DFT results

r2SCAN gives SrMgZn2Ga [No. 44] a Mg quadrupolar coupling constant CQ (absolute value) of 2.60 MHz, a frequency of the uppermost Mg NQR line of 0.769 MHz, an electric field gradient Vzz at Ga of -2.03 ×10²¹ V/m², a ηQ(Ga) of 0.83, a Ga quadrupolar coupling constant CQ (absolute value) of 8.40 MHz and a frequency of the uppermost Ga NQR line of 4.66 MHz.
r2SCAN predicts that SrNb(BO3)2 [No. 2] has a Nb quadrupolar coupling constant CQ (absolute value) of 62.4 MHz, a frequency of the uppermost Nb NQR line of 10.3 MHz, an electric field gradient Vzz at B of 2.70 ×10²¹ V/m², a ηQ(B) of 0.19, a B quadrupolar coupling constant CQ (absolute value) of 2.65 MHz and a frequency of the uppermost B NQR line of 1.33 MHz.
r2SCAN+U gives Sr2NiNbO6 [No. 12] a Ni quadrupolar coupling constant CQ (absolute value) of 1.36 MHz, a frequency of the uppermost Ni NQR line of 0.686 MHz, an electric field gradient Vzz at Nb of -0.33 ×10²¹ V/m², a ηQ(Nb) of 0.16, a Nb quadrupolar coupling constant CQ (absolute value) of 2.52 MHz and a frequency of the uppermost Nb NQR line of 0.419 MHz.
r2SCAN predicts that MgTi4GaN2 [P-6m2] has a Ga quadrupolar coupling constant CQ (absolute value) of 62.5 MHz, a frequency of the uppermost Ga NQR line of 31.2 MHz and an electric field gradient Vzz at N of 0.03 ×10²¹ V/m².
r2SCAN+U predicts that cubic Cr3B7O13Cl has a Cl quadrupolar coupling constant CQ (absolute value) of 0.090 MHz and a frequency of the uppermost Cl NQR line of 0.045 MHz.
r2SCAN predicts that Sr2Pd4AlSn3 [P-4m2] has an Al quadrupolar coupling constant CQ (absolute value) of 1.97 MHz and a frequency of the uppermost Al NQR line of 0.591 MHz.
r2SCAN+U+rVV10 predicts that In2TiBr2Cl4 [No. 12] has a Ti quadrupolar coupling constant CQ (absolute value) of 15.2 MHz, a frequency of the uppermost Ti NQR line of 3.25 MHz, an electric field gradient Vzz at Br of 13.9 ×10²¹ V/m², a ηQ(Br) of 0.00, a Br quadrupolar coupling constant CQ (absolute value) of 104 MHz and a frequency of the uppermost Br NQR line of 52.1 MHz.
r2SCAN predicts that La5RuIn2 [No. 55] has an In quadrupolar coupling constant CQ (absolute value) of 97.0 MHz and a frequency of the uppermost In NQR line of 15.6 MHz.
r2SCAN+rVV10 gives LaBiSe3 [No. 11] a Bi quadrupolar coupling constant CQ (absolute value) of 119 MHz and a frequency of the uppermost Bi NQR line of 19.9 MHz.
r2SCAN gives W3GaAl3Ge2 [C2] a Ge quadrupolar coupling constant CQ (absolute value) of 31.5 MHz and a frequency of the uppermost Ge NQR line of 5.24 MHz.
r2SCAN predicts that BaZnIn [No. 187] has a Zn quadrupolar coupling constant CQ (absolute value) of 33.4 MHz, a frequency of the uppermost Zn NQR line of 10.0 MHz, an electric field gradient Vzz at In of 15.5 ×10²¹ V/m², a ηQ(In) of 0.00, an In quadrupolar coupling constant CQ (absolute value) of 289 MHz and a frequency of the uppermost In NQR line of 48.1 MHz.
r2SCAN+U predicts that NiCr(PO4)2 [P21/m] has a Cr quadrupolar coupling constant CQ (absolute value) of 21.7 MHz and a frequency of the uppermost Cr NQR line of 11.7 MHz.